Crystal & Symmetry & System & Method & on-site IFC along the stiffest principal axis (rest of the lattice fixed) [eV/Å²] & Second-largest eigenvalue of the single-atom Hessian (all other atoms frozen) [eV/Å²] & Smallest eigenvalue of the on-site force-constant matrix with all other atoms held fixed [eV/Å²] \\
\hline
4H-SiC & P63mc & B on C's site next to P on Si's site, 4H polytype, charge 0, C3v symmetry, atom: the defect's P, with 3 C and 1 B as neighbours & r2SCAN & 31.8 & 27.9 & 27.6 \\
Si & - & substitutional sulfur complexed with substitutional selenium, charge 0, C3v symmetry, atom: the defect's S, with 3 Si as neighbours & r2SCAN & 9.00 & 8.91 & 4.29 \\